How well do first-principles methods describe MnAl12 (Im-3)?

Lattice constant a: calculated: DFT (r2SCAN) 7.408 Å; DFT (PBEsol) 7.421 Å | measured: 7.5 Å (1/0 cubic approximant)